Computed values

formula	system	method	remark	segregation energy relative to the most stable site in bulk Rh (negative = favourable) [eV]
diffusion of tantalum atoms along the Σ9 coincidence-site-lattice symmetric tilt boundary (221)[1-10] in fcc rhodium	-	DFT (PBEsol)	the same calculation in r2SCAN missed its lab check	-0.22
Cu diffusion along the coincidence interface of Rh(111) with Ti-terminated TiN(111)	matched at 16:13 surface cells, rotated by 13.9°, TiN strained by -0.4% and -0.4%	r2SCAN meta-GGA	this method missed its lab check; an idealized interface; metastable, as the host can rebuild around the defect	-0.20